DFT-r2SCAN predicts that intermetallic SrMg5In6 (Cmmm) has an elastic constant (C44) of 15.5 GPa, an elastic constant (C55) of 20.2 GPa and an elastic constant (C66) of 23.2 GPa.
DFT-r2SCAN predicts that YTi2 (Cmcm) has an elastic constant (C11) of 112 GPa, an elastic constant (C12) of 32.9 GPa, an elastic constant (C13) of 39.8 GPa, an elastic constant (C22) of 124 GPa, an elastic constant (C23) of 33.6 GPa and an elastic constant (C33) of 117 GPa.
DFT-r2SCAN gives Y2Zr3Si4 (yttrium zirconium silicide) (P21/c) an elastic constant (C11) of 215 GPa, an elastic constant (C12) of 73.0 GPa, an elastic constant (C13) of 66.0 GPa, an elastic constant (C22) of 214 GPa, an elastic constant (C23) of 63.7 GPa and an elastic constant (C33) of 204 GPa.
DFT-r2SCAN predicts that double perovskite Sr2CaWO6 (P21/c) has an elastic constant (C11) of 207 GPa, an elastic constant (C12) of 103 GPa, an elastic constant (C13) of 81.5 GPa, an elastic constant (C22) of 198 GPa, an elastic constant (C23) of 72.4 GPa and an elastic constant (C33) of 230 GPa.